Simulation summary

Compound & Space group & Method & Result \\
\hline
NdCeGeCl$_{2}$ & P3m1 & r2SCAN+rVV10 & total magnetic moment without the Nd 4f contribution 0.00 μB per formula unit \\
NdCeLi$_{2}$O$_{2}$Te$_{2}$ & P4mm & DFT-r2SCAN & total magnetic moment without the Nd 4f contribution 0.00 μB per formula unit \\
NdCeH$_{2}$Br$_{4}$ & P$\bar{6}$m2 & r2SCAN+rVV10 & total magnetic moment without the Nd 4f contribution 0.00 μB per formula unit \\
Ce5Nd3N8 & R-3m & DFT-r2SCAN & total magnetic moment without the Nd 4f contribution 3.08 μB per formula unit; μ$_{0M}$ excluding Nd 4f moments 0.14 T; percent spin polarization at the Fermi level excluding Nd 4f moments 64 \\
NdCe$_{3}$Cs$_{4}$S$_{8}$ & R$\bar{3}$m & r2SCAN+rVV10 & total magnetic moment without the Nd 4f contribution 3 μB per formula unit; μ$_{0M}$ excluding Nd 4f moments 0.070 T \\